Simulation summary

Formula & Space group & Method & Result \\
\hline
purple plague (AuAl$_{2}$) & - & r²SCAN & rms electron velocity at the Fermi level 11.93 10⁵ m/s; ω$_{p}$ (E ∥ a) 7.77 eV; ω$_{p}$,b 7.77 eV; intraband plasma frequency for c-axis polarisation 7.77 eV \\
Sc3HfN4 & I4/mmm & r²SCAN & rms electron velocity at the Fermi level 8.68 10⁵ m/s; ω$_{p}$ (E ∥ a) 5.25 eV; ω$_{p}$,b 5.25 eV; intraband plasma frequency for c-axis polarisation 4.74 eV \\
YZrN$_{2}$ & R-3m & r²SCAN & rms electron velocity at the Fermi level 8.91 10⁵ m/s; ω$_{p}$ (E ∥ a) 5.93 eV; ω$_{p}$,b 5.93 eV; intraband plasma frequency for c-axis polarisation 6.37 eV \\
In4Sn3 & R-3m & r²SCAN & rms electron velocity at the Fermi level 13.01 10⁵ m/s; ω$_{p}$ (E ∥ a) 8.87 eV; ω$_{p}$,b 8.87 eV; intraband plasma frequency for c-axis polarisation 8.09 eV \\
LuC & Fm-3m & r²SCAN & rms electron velocity at the Fermi level 6.62 10⁵ m/s; ω$_{p}$ (E ∥ a) 7.16 eV; ω$_{p}$,b 7.16 eV; intraband plasma frequency for c-axis polarisation 7.16 eV \\
In$_{3}$Se$_{4}$ & R-3m & r²SCAN & rms electron velocity at the Fermi level 8.63 10⁵ m/s; ω$_{p}$ (E ∥ a) 3.99 eV; ω$_{p}$,b 3.99 eV; intraband plasma frequency for c-axis polarisation 1.32 eV \\
Cu$_{3}$SeS$_{2}$ & I-4m2 & r²SCAN & rms electron velocity at the Fermi level 4.83 10⁵ m/s; ω$_{p}$ (E ∥ a) 5.42 eV; ω$_{p}$,b 5.42 eV; intraband plasma frequency for c-axis polarisation 4.97 eV \\
CuAl$_{4}$ & Cmmm & r²SCAN & rms electron velocity at the Fermi level 11.02 10⁵ m/s; ω$_{p}$ (E ∥ a) 8.59 eV; ω$_{p}$,b 8.79 eV; intraband plasma frequency for c-axis polarisation 7.59 eV \\
Ca$_{3}$ReN$_{3}$ & Cmcm & r²SCAN & rms electron velocity at the Fermi level 2.19 10⁵ m/s; ω$_{p}$ (E ∥ a) 1.56 eV; ω$_{p}$,b 1.57 eV; intraband plasma frequency for c-axis polarisation 1.65 eV \\
Sn$_{4}$As & R-3m & r²SCAN & rms electron velocity at the Fermi level 10.63 10⁵ m/s; ω$_{p}$ (E ∥ a) 6.90 eV; ω$_{p}$,b 6.90 eV; intraband plasma frequency for c-axis polarisation 5.57 eV \\
NdNiSb$_{2}$ & P4/nmm & r²SCAN & rms electron velocity at the Fermi level 4.69 10⁵ m/s; plasma frequency anisotropy ω$_{p}$,max/ω$_{p}$,min 1.94 \\
Li$_{2}$In$_{3}$Sn$_{3}$ & R-3m & r²SCAN & rms electron velocity at the Fermi level 5.54 10⁵ m/s; ω$_{p}$ (E ∥ a) 2.77 eV; ω$_{p}$,b 2.77 eV; intraband plasma frequency for c-axis polarisation 1.01 eV \\